First-principles data

According to DFT (r2SCAN), substitutional S on the Si site at the Si-terminated CoSi2(111)/Ti(0001) coincidence interface (1 solute per 0.86 nm², 7:12 surface unit cell match, twist angle 10.9°, Ti strain -2.2% and -2.2%) (remark: not checked against measurements; an idealized interface, with no sites tried inside the Ti; the partner has distorted; the fracture surfaces are metastable; the host has moments that may be an artifact; the interface was relaxed in a higher electronic state; the conductor would break within itself first) has a free-surface segregation energy from a substitutional site in bulk CoSi2 (negative if bound) (solute on the Ti fracture surface) of -2.99 eV.

According to DFT (r2SCAN), C incorporated on the Si sublattice where Si-terminated CoSi2(111) meets N-terminated WC-type TaN(0001) in a coincidence lattice (interfacial solute density of one atom per 0.86 nm², 7:12 surface cells in coincidence at 10.9°, TaN side strained by -2.2% and -2.2%) (remark: not checked against measurements; an idealized interface, with no sites tried inside the TaN; a lower structure may exist; the clean interface may be only metastable; the conductor would break within itself first; the fracture surfaces are metastable) has a free-surface segregation energy from a substitutional site in bulk CoSi2 (negative if bound) (solute on the CoSi2 fracture surface) of -0.91 eV.

According to DFT (r2SCAN), Cl substituting for Co at the coincidence interface of Si-terminated CoSi2(111) with β-Si3N4(0001) (interfacial solute density of one atom per 0.49 nm², 4:1 surface cells in coincidence at 0°, Si3N4 side strained by -1.2% and -1.2%) (remark: not checked against measurements; an idealized interface, with no sites tried inside the Si3N4; may not be fully relaxed; the fracture surfaces are metastable) has a free-surface segregation energy from a substitutional site in bulk CoSi2 (negative if bound) (solute on the CoSi2 fracture surface) of -3.80 eV.